Computed values

According to scalar-relativistic r2SCAN, a neutral P atom interacting with a neutral Co atom in vacuum (lowest electronic state found, spin-unrestricted) has a net number of unpaired spins (0.5 Å apart) of 0.00, a net number of unpaired spins (0.6 Å apart) of 0.00, a net number of unpaired spins (0.7 Å apart) of 2, a net number of unpaired spins (0.8 Å apart) of 2, a net number of unpaired spins (0.9 Å apart) of 2 and a net number of unpaired spins (1 Å apart) of 2.

According to scalar-relativistic Hartree-Fock, a neutral Rh atom interacting with a neutral Te atom in vacuum (lowest electronic state found, spin-unrestricted) (remark: unlike r2SCAN's) has a net number of unpaired spins (0.35 Å apart) of 5, a net number of unpaired spins (0.45 Å apart) of 3, a net number of unpaired spins (1.5 Å apart) of 3, a net number of unpaired spins (1.6 Å apart) of 3 and a net number of unpaired spins (1.8 Å apart) of 3.

At the scalar-relativistic Hartree-Fock level, an isolated pair of neutral Mn atoms (lowest electronic state found, spin-unrestricted) (remark: unlike r2SCAN's) shows a net number of unpaired spins (1.2 Å apart) of 0.00, a net number of unpaired spins (1.6 Å apart) of 2, a net number of unpaired spins (2.2 Å apart) of 2 and a net number of unpaired spins (2.4 Å apart) of 12.

According to scalar-relativistic r2SCAN, a neutral B atom interacting with a neutral Kr atom in vacuum (lowest electronic state found, spin-unrestricted) has a net number of unpaired spins (1.5 Å apart) of 1, a net number of unpaired spins (1.6 Å apart) of 1, a net number of unpaired spins (1.8 Å apart) of 1, a net number of unpaired spins (2 Å apart) of 1, a net number of unpaired spins (2.2 Å apart) of 1 and a net number of unpaired spins (2.4 Å apart) of 1.

According to scalar-relativistic CCSD(T), an isolated pair of neutral La and Hg atoms (lowest electronic state found, spin-unrestricted) (remark: unlike r2SCAN's) has a net number of unpaired spins (0.7 Å apart) of 5, a net number of unpaired spins (0.8 Å apart) of 5 and a net number of unpaired spins (1 Å apart) of 3.

According to scalar-relativistic r2SCAN, a neutral B atom interacting with a neutral Cs atom in vacuum (lowest electronic state found, spin-unrestricted) has a net number of unpaired spins (0.2 Å apart) of 0.00, a net number of unpaired spins (0.25 Å apart) of 0.00, a net number of unpaired spins (0.3 Å apart) of 0.00, a net number of unpaired spins (0.35 Å apart) of 2, a net number of unpaired spins (0.4 Å apart) of 2 and a net number of unpaired spins (0.6 Å apart) of 2.

According to scalar-relativistic r2SCAN, a neutral Kr atom interacting with a neutral Mo atom in vacuum (lowest electronic state found, spin-unrestricted) has a net number of unpaired spins (1.3 Å apart) of 2, a net number of unpaired spins (1.4 Å apart) of 4, a net number of unpaired spins (1.5 Å apart) of 4, a net number of unpaired spins (1.6 Å apart) of 4, a net number of unpaired spins (1.8 Å apart) of 4 and a net number of unpaired spins (2 Å apart) of 4.

At the scalar-relativistic r2SCAN level, a neutral Li atom interacting with a neutral Kr atom in vacuum (lowest electronic state found, spin-unrestricted) shows a net number of unpaired spins (0.1 Å apart) of 1, a net number of unpaired spins (0.125 Å apart) of 1, a net number of unpaired spins (0.15 Å apart) of 1, a net number of unpaired spins (0.2 Å apart) of 1, a net number of unpaired spins (0.25 Å apart) of 1 and a net number of unpaired spins (0.3 Å apart) of 1.

At the scalar-relativistic r2SCAN level, an isolated pair of neutral Be and Hf atoms (lowest electronic state found, spin-unrestricted) (remark: spin-contaminated, so the true ground state's may differ) shows a net number of unpaired spins (2 Å apart) of 2 and a net number of unpaired spins (2.2 Å apart) of 2.

According to scalar-relativistic r2SCAN, an isolated pair of neutral Fe and Hg atoms (lowest electronic state found, spin-unrestricted) (remark: spin-contaminated, so the true ground state's may differ) has a net number of unpaired spins (0.5 Å apart) of 0.00, a net number of unpaired spins (1 Å apart) of 0.00 and a net number of unpaired spins (1.5 Å apart) of 2.

At the scalar-relativistic ωB97M-V level, an isolated pair of neutral Cu and As atoms (lowest electronic state found, spin-unrestricted) (remark: unlike r2SCAN's) shows a net number of unpaired spins (0.45 Å apart) of 2.

According to scalar-relativistic r2SCAN, an isolated pair of neutral Cl atoms (lowest electronic state found, spin-unrestricted) has a net number of unpaired spins (0.15 Å apart) of 2, a net number of unpaired spins (0.2 Å apart) of 2, a net number of unpaired spins (0.25 Å apart) of 2, a net number of unpaired spins (0.3 Å apart) of 2, a net number of unpaired spins (0.35 Å apart) of 0.00 and a net number of unpaired spins (0.4 Å apart) of 0.00.

At the scalar-relativistic LDA level, a neutral K atom interacting with a neutral La atom in vacuum (lowest electronic state found, spin-unrestricted) (remark: unlike r2SCAN's) shows a net number of unpaired spins (0.35 Å apart) of 4, a net number of unpaired spins (0.4 Å apart) of 2, a net number of unpaired spins (1.4 Å apart) of 2 and a net number of unpaired spins (1.5 Å apart) of 2.

At the scalar-relativistic Hartree-Fock level, an isolated pair of neutral Tc and La atoms (lowest electronic state found, spin-unrestricted) (remark: unlike r2SCAN's) shows a net number of unpaired spins (0.7 Å apart) of 2, a net number of unpaired spins (0.9 Å apart) of 2 and a net number of unpaired spins (1.8 Å apart) of 2.

According to scalar-relativistic ωB97M-V, a neutral Sc atom interacting with a neutral Hf atom in vacuum (lowest electronic state found, spin-unrestricted) (remark: unlike r2SCAN's) has a net number of unpaired spins (0.8 Å apart) of 1.

According to scalar-relativistic r2SCAN, a neutral Be atom interacting with a neutral N atom in vacuum (lowest electronic state found, spin-unrestricted) has a net number of unpaired spins (0.05 Å apart) of 1, a net number of unpaired spins (0.07 Å apart) of 1, a net number of unpaired spins (0.1 Å apart) of 1, a net number of unpaired spins (0.125 Å apart) of 1, a net number of unpaired spins (0.15 Å apart) of 1 and a net number of unpaired spins (0.2 Å apart) of 1.

At the scalar-relativistic r2SCAN level, a neutral Mn atom interacting with a neutral Cs atom in vacuum (lowest electronic state found, spin-unrestricted) shows a net number of unpaired spins (0.3 Å apart) of 0.00, a net number of unpaired spins (0.35 Å apart) of 2, a net number of unpaired spins (0.4 Å apart) of 2, a net number of unpaired spins (0.45 Å apart) of 0.00, a net number of unpaired spins (0.5 Å apart) of 0.00 and a net number of unpaired spins (0.6 Å apart) of 0.00.

According to scalar-relativistic r2SCAN, a neutral F atom interacting with a neutral Sc atom in vacuum (lowest electronic state found, spin-unrestricted) (remark: spin-contaminated, so the true ground state's may differ) has a net number of unpaired spins (0.5 Å apart) of 2.

At the scalar-relativistic r2SCAN level, a neutral Ni atom interacting with a neutral Bi atom in vacuum (lowest electronic state found, spin-unrestricted) shows a net number of unpaired spins (1.5 Å apart) of 3, a net number of unpaired spins (1.6 Å apart) of 1, a net number of unpaired spins (1.8 Å apart) of 1, a net number of unpaired spins (2 Å apart) of 1 and a net number of unpaired spins (2.2 Å apart) of 3.

At the scalar-relativistic ωB97M-V level, a neutral Cl atom interacting with a neutral Ge atom in vacuum (lowest electronic state found, spin-unrestricted) (remark: unlike r2SCAN's) shows a net number of unpaired spins (0.5 Å apart) of 1.

At the scalar-relativistic MP2 level, a neutral Na atom interacting with a neutral W atom in vacuum (lowest electronic state found, spin-unrestricted) (remark: unlike r2SCAN's) shows a net number of unpaired spins (1.1 Å apart) of 1.

At the scalar-relativistic ωB97M-V level, a neutral Ti atom interacting with a neutral Ga atom in vacuum (lowest electronic state found, spin-unrestricted) (remark: unlike r2SCAN's) shows a net number of unpaired spins (0.35 Å apart) of 1, a net number of unpaired spins (0.45 Å apart) of 1 and a net number of unpaired spins (1.8 Å apart) of 1.

According to scalar-relativistic r2SCAN, a neutral Ca atom interacting with a neutral Cr atom in vacuum (lowest electronic state found, spin-unrestricted) (remark: spin-contaminated, so the true ground state's may differ) has a net number of unpaired spins (1.1 Å apart) of 0.00, a net number of unpaired spins (1.2 Å apart) of 0.00, a net number of unpaired spins (1.3 Å apart) of 0.00, a net number of unpaired spins (1.4 Å apart) of 0.00, a net number of unpaired spins (1.5 Å apart) of 0.00 and a net number of unpaired spins (1.8 Å apart) of 4.

At the scalar-relativistic r2SCAN level, a neutral Ar atom interacting with a neutral La atom in vacuum (lowest electronic state found, spin-unrestricted) shows a net number of unpaired spins (1.4 Å apart) of 3, a net number of unpaired spins (1.5 Å apart) of 1, a net number of unpaired spins (1.6 Å apart) of 1, a net number of unpaired spins (1.8 Å apart) of 1, a net number of unpaired spins (2 Å apart) of 1 and a net number of unpaired spins (3 Å apart) of 3.